First-principles data

Ag₃Au₂Bi₂ (C2/m, No. 12) by r2SCAN meta-GGA => field gradient Vzz (Bi) 11.0 ×10²¹ V/m², field gradient's asymmetry (Bi) 0.95, quadrupole coupling size (Bi) 112 MHz, highest NQR line (Bi) 17.2 MHz
CaI₂·4H₂O (P2₁/c, No. 14) by r2SCAN+rVV10 => field gradient Vzz (Ca) 4.00 ×10²¹ V/m², field gradient's asymmetry (Ca) 0.36, quadrupole coupling size (Ca) 3.95 MHz, highest NQR line (Ca) 0.835 MHz, field gradient Vzz (I) 7.64 ×10²¹ V/m², field gradient's asymmetry (I) 0.40
Ag₂BaS₄Sn (I222, No. 23) by r2SCAN meta-GGA => field gradient Vzz (Sn) 0.20 ×10²¹ V/m², field gradient's asymmetry (Sn) 0.03, field gradient Vzz (S) 11.3 ×10²¹ V/m², field gradient's asymmetry (S) 0.75, quadrupole coupling size (S) 19.0 MHz, highest NQR line (S) 10.4 MHz
Mg₄Ru (I4/m, No. 87) by r2SCAN meta-GGA => field gradient Vzz (Mg) 1.42 ×10²¹ V/m², field gradient's asymmetry (Mg) 0.47, quadrupole coupling size (Mg) 6.81 MHz, highest NQR line (Mg) 1.97 MHz, field gradient Vzz (Ru) -4.76 ×10²¹ V/m², field gradient's asymmetry (Ru) 0.00
NiPd₆Zn₂ (P4₂/mnm, No. 136) by r2SCAN meta-GGA => field gradient Vzz (Ni) 3.87 ×10²¹ V/m², field gradient's asymmetry (Ni) 0.64, quadrupole coupling size (Ni) 15.2 MHz, highest NQR line (Ni) 8.08 MHz, field gradient Vzz (Zn) -0.93 ×10²¹ V/m², field gradient's asymmetry (Zn) 0.76
ScRu2Sn2 (Pmmn) by r2SCAN meta-GGA => field gradient Vzz (Sc) 2.38 ×10²¹ V/m², field gradient's asymmetry (Sc) 0.40, quadrupole coupling size (Sc) 12.7 MHz, highest NQR line (Sc) 2.67 MHz
Ba₃In₄Mg₂ (C2/m, No. 12) by r2SCAN meta-GGA => field gradient Vzz (Mg) 0.86 ×10²¹ V/m², field gradient's asymmetry (Mg) 0.53, quadrupole coupling size (Mg) 4.15 MHz, highest NQR line (Mg) 1.19 MHz
Ge₂Ni₂U (I4/mmm, No. 139) by r2SCAN meta-GGA => field gradient Vzz (Ni) 1.03 ×10²¹ V/m², field gradient's asymmetry (Ni) 0.00, quadrupole coupling size (Ni) 4.02 MHz, highest NQR line (Ni) 2.01 MHz, field gradient Vzz (Ge) 8.27 ×10²¹ V/m², field gradient's asymmetry (Ge) 0.00
IO₈RbSe₂ (C2/m, No. 12) by r2SCAN meta-GGA => field gradient Vzz (I) -212 ×10²¹ V/m², field gradient's asymmetry (I) 0.06, quadrupole coupling size (I) 3527 MHz, highest NQR line (I) 1057 MHz
C₁₂H₉F₆N₄P (P2₁, No. 4) by r2SCAN+rVV10 => field gradient Vzz (P) -0.55 ×10²¹ V/m², field gradient's asymmetry (P) 0.35
I₂PdSe₆ (P1̄, No. 2) by r2SCAN+rVV10 => field gradient Vzz (I) 49.7 ×10²¹ V/m², field gradient's asymmetry (I) 0.10, quadrupole coupling size (I) 827 MHz, highest NQR line (I) 248 MHz
Li5Pd6Ge (Cmmm) by r2SCAN meta-GGA => field gradient Vzz (Ge) 0.87 ×10²¹ V/m², field gradient's asymmetry (Ge) 0.52, quadrupole coupling size (Ge) 4.13 MHz, highest NQR line (Ge) 0.674 MHz
HfPd₂Zn₃ (P4mm, No. 99) by r2SCAN meta-GGA => field gradient Vzz (Hf) 2.76 ×10²¹ V/m², field gradient's asymmetry (Hf) 0.00, quadrupole coupling size (Hf) 225 MHz, highest NQR line (Hf) 48.1 MHz
GaGe₂MgSr (I4̄m2, No. 119) by r2SCAN meta-GGA => field gradient Vzz (Sr) 3.01 ×10²¹ V/m², field gradient's asymmetry (Sr) 0.00, quadrupole coupling size (Sr) 22.2 MHz, highest NQR line (Sr) 3.71 MHz, field gradient Vzz (Mg) -0.47 ×10²¹ V/m², field gradient's asymmetry (Mg) 0.00
C₃Ga₃Sc₂Ti₄ (C2/c, No. 15) by r2SCAN meta-GGA => field gradient Vzz (Sc) 2.53 ×10²¹ V/m², field gradient's asymmetry (Sc) 0.14, quadrupole coupling size (Sc) 13.4 MHz, highest NQR line (Sc) 2.88 MHz
LiRhTiO4 (Imma) by r2SCAN meta-GGA => field gradient Vzz (Li) 0.057 ×10²¹ V/m², field gradient's asymmetry (Li) 0.41, quadrupole coupling size (Li) 0.055 MHz, highest NQR line (Li) 0.028 MHz, field gradient Vzz (Rh) -3.28 ×10²¹ V/m², field gradient's asymmetry (Rh) 0.80
CdKPbRb (Ama2, No. 40) by r2SCAN meta-GGA => field gradient Vzz (Rb) -2.29 ×10²¹ V/m², field gradient's asymmetry (Rb) 0.58, quadrupole coupling size (Rb) 7.39 MHz, highest NQR line (Rb) 3.89 MHz, field gradient Vzz (K) -0.93 ×10²¹ V/m², field gradient's asymmetry (K) 0.51
AgCa₂Sb (P4/mmm, No. 123) by r2SCAN+rVV10 => field gradient Vzz (Sb) -14.9 ×10²¹ V/m², field gradient's asymmetry (Sb) 0.00, quadrupole coupling size (Sb) 195 MHz, highest NQR line (Sb) 58.6 MHz
PW₃ (I4̄2m, No. 121) by r2SCAN meta-GGA => field gradient Vzz (P) 2.27 ×10²¹ V/m², field gradient's asymmetry (P) 0.62
AcLaO₈Pa₂ (I4̄m2, No. 119) by r2SCAN meta-GGA => field gradient Vzz (La) 7.14 ×10²¹ V/m², field gradient's asymmetry (La) 0.00, quadrupole coupling size (La) 35.6 MHz, highest NQR line (La) 7.62 MHz, field gradient Vzz (Ac) 15.4 ×10²¹ V/m², field gradient's asymmetry (Ac) 0.00
Lu₆MoSb₂ (P6̄2m, No. 189) by r2SCAN+rVV10 => field gradient Vzz (Mo) 9.60 ×10²¹ V/m², field gradient's asymmetry (Mo) 0.00, quadrupole coupling size (Mo) 5.11 MHz, highest NQR line (Mo) 1.53 MHz, field gradient Vzz (Sb) 0.04 ×10²¹ V/m², field gradient's asymmetry (Sb) 0.00
BaCaN₃Re (P6₃/mmc, No. 194) by r2SCAN meta-GGA => field gradient Vzz (N) 6.89 ×10²¹ V/m², field gradient's asymmetry (N) 0.42, quadrupole coupling size (N) 3.40 MHz, highest NQR line (N) 2.91 MHz
Cs₃InSb₂ (Ibam, No. 72) by r2SCAN+rVV10 => field gradient Vzz (In) 0.35 ×10²¹ V/m², field gradient's asymmetry (In) 0.07, quadrupole coupling size (In) 6.47 MHz, highest NQR line (In) 1.08 MHz, field gradient Vzz (Sb) -26.3 ×10²¹ V/m², field gradient's asymmetry (Sb) 0.20
C₂Hf₄SbZn (P6̄m2, No. 187) by r2SCAN meta-GGA => field gradient Vzz (Sb) -21.9 ×10²¹ V/m², field gradient's asymmetry (Sb) 0.00, quadrupole coupling size (Sb) 288 MHz, highest NQR line (Sb) 86.4 MHz